{"compound": "Pd3IrSe8", "space_group": "R-3m", "method": "r2SCAN+rVV10", "work function of the layer [eV]": 5.70, "net moment μ_net of the free-standing layer [μB per formula unit]": 0.99, "overall nucleus-to-nucleus thickness of the 2D sheet [Å]": 2.71, "layer strain upon isolation from the bulk [%]": -1.3, "d_interlayer (bulk) [Å]": 5.50, "shortest interlayer contact [Å]": 3.56}
{"compound": "MgCuP", "space_group": "Pnma", "system": "Ni on Mg's site, in the growth that favours it most", "method": "r2SCAN with HSE06 band edges", "remark": "further charges may be stable", "formation energy with the Fermi level at midgap [eV]": 1.24}
{"compound": "B2 ZrPd", "space_group": "Pm-3m", "system": "(110) surface, ending in ZrPd over ZrPd", "method": "r2SCAN meta-GGA", "workfunction [eV]": 3.72}
{"compound": "ZrPtGe", "space_group": "Pnma, orthorhombic", "system": "(001) facet, Pt-terminated, with Ge beneath", "method": "r2SCAN meta-GGA", "workfunction [eV]": 4.46}
{"compound": "V5Te8", "space_group": "C2/m", "system": "(11-1) surface, ending in 2 Te over V2Te2", "method": "r2SCAN+rVV10", "surface energy [J m-2]": 0.51}
{"compound": "Cd3SeS2", "space_group": "Fdd2, orthorhombic", "system": "nitrogen-on-sulfur substitution (N_{S}), site 8a at 0 0 0.63", "method": "HSE06 hybrid DFT", "(+3/+2) charge transition level above the VBM [eV]": 0.04, "(+3/+2) charge transition level below the CBM [eV]": 1.86, "(0/-1) charge transition level above the VBM [eV]": 0.46, "(0/-1) charge transition level below the CBM [eV]": 1.44}
{"compound": "zinc-blende BN", "system": "He_{i} diffusion, charge state 0", "method": "HSE06 hybrid DFT", "three-dimensional migration energy [eV]": 2.40}
{"compound": "Fe0.5Sn0.5Pt3", "space_group": "Pm-3m, cubic", "system": "random solid solution", "method": "r2SCAN meta-GGA", "mixing energy per atom (ΔE_mix) [meV atom⁻¹]": 13.4, "ΔH_mix/[x(1 − x)] [eV per shared site]": 0.215, "net magnetic spin moment μ_spin [μB per atom]": 0.00, "crystal density [g/cm3]": 18.02, "deviation from Vegard's law, (V − V_Vegard)/V_Vegard [%]": 0.2}
{"compound": "AlN", "system": "magnesium-on-aluminum substitution (Mg_{Al})", "method": "r2SCAN with HSE06 band edges", "remark": "further charges may be stable", "ZPL energy for electron capture by the 0 charge state [eV]": 4.60, "Franck-Condon shift dFC for capture of an electron by a center of charge 0 [eV]": 0.65, "average phonon energy for electron capture in charge state 0 [meV]": 77, "S (Huang–Rhys, lower bound) for e⁻ capture at q = 0": 8.5, "classical barrier for nonradiative electron capture in the 0 charge state [eV]": 5.95, "free-to-bound emission peak (radiative electron capture, initial q = 0) [eV]": 3.95}
{"compound": "monoclinic HfO2", "space_group": "P21/c", "system": "Mg on Hf's site next to Si on Hf's site", "method": "PBE0", "remark": "some electrons of Mg_Hf–Si_Hf(-3) may be the host's own", "association energy for Mg_{Hf}[-2] + Si_{Hf}[-1] → (Mg_{Hf}–Si_{Hf})[-3] (positive = bound) [eV]": 0.29}
{"compound": "AgCd2AlO4", "space_group": "I-42m, tetragonal", "system": "samarium-on-cadmium substitution (Sm_{Cd}), in equilibrium with the phases into which the crystal would decompose", "method": "r2SCAN with HSE06 band edges", "charge-state +1 formation energy (EF at the VB maximum) [eV]": -0.27, "charge-state 0 formation energy (EF at the VB maximum) [eV]": 1.07}
{"compound": "K5AgO2S", "space_group": "P4/mmm, tetragonal", "system": "strontium-on-silver substitution (Sr_{Ag})", "method": "r2SCAN+rVV10 with HSE06 band edges", "(+1/0) charge transition level above the VBM [eV]": 1.91, "(+1/0) charge transition level below the CBM [eV]": 1.03}
{"compound": "zinc-blende Ge0.5Si0.5", "space_group": "F-43m, cubic", "system": "copper-on-germanium substitution (Cu_{Ge})", "method": "r2SCAN with HSE06 band edges", "remark": "further charges may be stable", "ZPL (h⁺ capture at q = -2) [eV]": 0.83, "relaxation energy E_rel (hole capture, initial charge -2) [eV]": 0.08, "peak photon energy emitted if hole capture by the -2 charge state is radiative [eV]": 0.75, "emission FWHM at 300 K for hole capture in charge state -2 [eV]": 0.15}
{"compound": "CaGa2S4", "space_group": "Cccm, orthorhombic", "system": "neutral vacancy on the calcium sublattice (V_{Ca}), Ca-rich", "method": "r2SCAN meta-GGA", "defect formation energy [eV]": 7.51}
{"compound": "AgCu2PS4", "space_group": "I-42m, tetragonal", "system": "chlorine-on-sulfur substitution (Cl_{S}), in the growth that favours it most", "method": "r2SCAN with HSE06 band edges", "charge-state +1 formation energy (EF at the VB maximum) [eV]": 0.27, "charge-state 0 formation energy (EF at the VB maximum) [eV]": 1.36, "charge-state -1 formation energy (EF at the VB maximum) [eV]": 2.66}
{"compound": "BiS2", "space_group": "C2/m", "system": "(001) surface, ending in S over Bi, S and S, from the bulk band edges", "method": "HSE06 hybrid DFT", "VBM depth below vacuum [eV]": 5.47}
{"compound": "rutile SnO2", "system": "antimony–nitrogen complex (Sb_{Sn}–N_{O})", "method": "r2SCAN meta-GGA", "association energy for N_{O}[0] + Sb_{Sn}[+1] → (N_{O}–Sb_{Sn})[+1] (positive = bound) [eV]": 0.11, "association energy for N_{O}[-1] + Sb_{Sn}[+1] → (N_{O}–Sb_{Sn})[0] (positive = bound) [eV]": 0.82}
{"compound": "Y3Au3Sb4", "space_group": "I-43d, cubic", "system": "(100) facet, YAu-terminated, with 2 Sb beneath, from the bulk band edges", "method": "r2SCAN meta-GGA", "electron affinity [eV]": 4.18}
{"compound": "KTbS2", "space_group": "R-3m, rhombohedral", "system": "interstitial hydrogen (H_{i}), in the growth that favours it most", "method": "r2SCAN+rVV10 with HSE06 band edges", "charge-state +1 formation energy (EF at the VB maximum) [eV]": 0.08, "charge-state -1 formation energy (EF at the VB maximum) [eV]": 4.14}
{"compound": "Mn3B4", "space_group": "Immm, orthorhombic", "system": "(011) facet, terminated by half a plane of Mn, with Mn and B beneath", "method": "r2SCAN meta-GGA", "workfunction [eV]": 3.84}
{"compound": "PrCoSb2", "space_group": "P4/nmm, tetragonal", "system": "(101) facet, Sb-terminated, with CoSb beneath", "method": "r2SCAN meta-GGA", "workfunction [eV]": 4.34}
{"compound": "Sc3Ga5O12", "space_group": "Ia-3d, cubic", "system": "interstitial hydrogen (H_{i}), in the growth that favours it most", "method": "r2SCAN with HSE06 band edges", "charge-state +1 formation energy (EF at the VB maximum) [eV]": -1.89, "charge-state -1 formation energy (EF at the VB maximum) [eV]": 6.63}
{"compound": "HfRh0.5Co0.5", "space_group": "Pm-3m, cubic", "system": "random solid solution", "method": "r2SCAN meta-GGA", "average sphere-integrated spin moment magnitude per Rh atom [μ_B]": 0.21, "average sphere-integrated spin moment magnitude per Co atom [μ_B]": 1.60}
{"compound": "ZnSc2O4 spinel", "system": "vacancy on the scandium sublattice (V_{Sc})", "method": "r2SCAN with HSE06 band edges", "ZPL energy for electron capture by the -2 charge state [eV]": 2.93, "Franck-Condon shift dFC for capture of an electron by a center of charge -2 [eV]": 1.10, "average phonon energy for electron capture in charge state -2 [meV]": 54, "S (Huang–Rhys, lower bound) for e⁻ capture at q = -2": 20.2, "classical barrier for nonradiative electron capture in the -2 charge state [eV]": 0.76, "free-to-bound emission peak (radiative electron capture, initial q = -2) [eV]": 1.83}